Calculated properties

L12 Fe3Ga, Si-for-Ga substitution (Si(Ga)), 1-in-8 replacement
functional: PBEsol+DMFT
long-time d-shell moment in the paramagnet (maximum over sites): 1.748 μ_B
largest unscreened (instantaneous) d-shell local moment: 2.309 μ_B

IrRh2Zn (I4/mmm), (100) surface, 3.8 Å film
functional: PBEsol+DMFT
long-time d-shell moment in the paramagnet (maximum over sites): 0.155 μ_B
largest unscreened (instantaneous) d-shell local moment: 1.264 μ_B
quasiparticle mass renormalisation: 1.166

H4Pb2CuO4Cl2 (P4mm), Se-for-Cl substitution (Se(Cl)) (1-fold site), 1-in-4 replacement
functional: PBEsol+DMFT
long-time d-shell moment in the paramagnet (maximum over sites): 0.864 μ_B
largest unscreened (instantaneous) d-shell local moment: 0.969 μ_B

BaSr2RhO5(010) surface (Immm), slab thickness = 11.9 Å
functional: PBEsol+DMFT
long-time d-shell moment in the paramagnet (maximum over sites): 1.297 μ_B
largest unscreened (instantaneous) d-shell local moment: 1.857 μ_B

vacancy-ordered double perovskite K2TiCl6, neutral interstitial Cu (Cu(i)), 36 atoms per supercell
functional: PBEsol+DMFT
long-time d-shell moment in the paramagnet (maximum over sites): 0.104 μ_B
largest unscreened (instantaneous) d-shell local moment: 1.220 μ_B

YMn2Si2(100) surface (I4/mmm), slab thickness = 5.8 Å
functional: PBEsol+DMFT
long-time d-shell moment in the paramagnet (maximum over sites): 2.865 μ_B
largest unscreened (instantaneous) d-shell local moment: 3.155 μ_B

VMo4GeSi2 (I4/mcm)
functional: PBEsol+DMFT
long-time d-shell moment in the paramagnet (maximum over sites): 0.192 μ_B
largest unscreened (instantaneous) d-shell local moment: 1.850 μ_B
quasiparticle mass renormalisation: 1.151

Sc2VPt9 (P4/mmm), neutral vacant Pt site (Va(Pt)) (site 2 of 4), 24 atoms per supercell
functional: PBEsol+DMFT
long-time d-shell moment in the paramagnet (maximum over sites): 0.628 μ_B
largest unscreened (instantaneous) d-shell local moment: 1.962 μ_B

Ni2Se3(0001) surface (R-3c), slab thickness = 10.4 Å
functional: PBEsol+DMFT
long-time d-shell moment in the paramagnet (maximum over sites): 0.133 μ_B
largest unscreened (instantaneous) d-shell local moment: 1.086 μ_B
quasiparticle mass renormalisation: 1.193

TiMo3S4Se4 (P3m1), P substituting for S (site 1 of 4), 1 in 16
functional: PBEsol+DMFT
long-time d-shell moment in the paramagnet (maximum over sites): 0.063 μ_B
largest unscreened (instantaneous) d-shell local moment: 1.749 μ_B

YNi2Al2 (I4/mmm), (100) surface, 3.9 Å film
functional: PBEsol+DMFT
long-time d-shell moment in the paramagnet (maximum over sites): 0.055 μ_B
largest unscreened (instantaneous) d-shell local moment: 0.989 μ_B
quasiparticle mass renormalisation: 1.123

V2TiO5 (Cmcm), (010) surface, 9.6 Å film
functional: PBEsol+DMFT
long-time d-shell moment in the paramagnet (maximum over sites): 1.943 μ_B
largest unscreened (instantaneous) d-shell local moment: 2.168 μ_B

Ba8Ga3FeSe4 (Cm)
functional: PBEsol+DMFT
long-time d-shell moment in the paramagnet (maximum over sites): 2.529 μ_B
largest unscreened (instantaneous) d-shell local moment: 2.676 μ_B

HgCoC4N4Se4 (I-4), B substituting for C, 25% B
functional: PBEsol+DMFT
long-time d-shell moment in the paramagnet (maximum over sites): 3.580 μ_B
largest unscreened (instantaneous) d-shell local moment: 3.639 μ_B

Ta5Cr (Cmmm)
functional: PBEsol+DMFT
long-time d-shell moment in the paramagnet (maximum over sites): 0.338 μ_B
largest unscreened (instantaneous) d-shell local moment: 1.952 μ_B

Ti2TaIr(110) surface (P4/mmm), slab thickness = 4.4 Å
functional: PBEsol+DMFT
long-time d-shell moment in the paramagnet (maximum over sites): 0.161 μ_B
largest unscreened (instantaneous) d-shell local moment: 1.597 μ_B
quasiparticle mass renormalisation: 1.138

Cu2InFeSe4 (I-42m)
functional: PBEsol+DMFT
long-time d-shell moment in the paramagnet (maximum over sites): 3.188 μ_B
largest unscreened (instantaneous) d-shell local moment: 3.287 μ_B

Mn4N (Pm-3m), Bi substituting for Mn (12-fold site), 6.25% Bi
functional: PBEsol+DMFT
long-time d-shell moment in the paramagnet (maximum over sites): 2.356 μ_B
largest unscreened (instantaneous) d-shell local moment: 3.004 μ_B

LaNiO3 (R-3c)
functional: PBEsol+DMFT
long-time d-shell moment in the paramagnet (maximum over sites): 0.575 μ_B
largest unscreened (instantaneous) d-shell local moment: 1.357 μ_B

MgNbCo2 (P4/mmm)
functional: PBEsol+DMFT
long-time d-shell moment in the paramagnet (maximum over sites): 0.333 μ_B
largest unscreened (instantaneous) d-shell local moment: 1.735 μ_B
quasiparticle mass renormalisation: 1.589

NbCl2I2 (Immm)
functional: PBEsol+DMFT
long-time d-shell moment in the paramagnet (maximum over sites): 0.000 μ_B
largest unscreened (instantaneous) d-shell local moment: 1.579 μ_B

wolframite-type MgMoO4 (P2/c), Pd-for-Mg substitution (Pd(Mg)), 1-in-4 replacement
functional: PBEsol+DMFT
long-time d-shell moment in the paramagnet (maximum over sites): 1.476 μ_B
largest unscreened (instantaneous) d-shell local moment: 1.635 μ_B

Mn3Pt (Pm-3m)
functional: PBEsol+DMFT
long-time d-shell moment in the paramagnet (maximum over sites): 1.368 μ_B
largest unscreened (instantaneous) d-shell local moment: 2.457 μ_B

Y2SiMoO8 (C2), neutral interstitial Mo (Mo(i)), 24 atoms per supercell
functional: PBEsol+DMFT
long-time d-shell moment in the paramagnet (maximum over sites): 0.960 μ_B
largest unscreened (instantaneous) d-shell local moment: 1.715 μ_B